When a Ga atom (bonded to 4 O; 3.41 Å from the defect) at an O vacancy holding two H (charge +2; as one H on metal and a hydroxyl; the missing O was bonded to 2 Ga and 1 Zn; nearest metals Ga at 1.8 Å, Ga at 2.1 Å, Zn at 2.5 Å, Ga at 2.9 Å and Ga at 3.1 Å) in amorphous GaZnO_x (Ga/Zn = 5/1) is calculated with HSE06 on r²SCAN geometries (remark: such values missed their lab check; a learned potential made the glass; the sign means little, as η is near 1), the NQCC C_Q for Ga-71 is -24.0 MHz. When a Ga atom (bonded to 4 O; 3.05 Å from the defect) at an O vacancy with one H 4.1 Å away (charge +1; as H on metal; the missing O was bonded to 2 Ga and 1 Zn; the metals nearest to the vacant site are Zn at 2.0 Å, Ga at 2.5 Å, Ga at 3.3 Å, In at 3.6 Å and In at 3.7 Å) in low-density non-crystalline InGaZnO₄ (mass density 4.75 g/cm³) is calculated with r²SCAN (remark: such values missed their lab check; a learned potential made the glass; includes a lasting rearrangement of the glass), the NQCC C_Q for Ga-71 is -9.7 MHz and the electric field gradient asymmetry parameter is 0.69.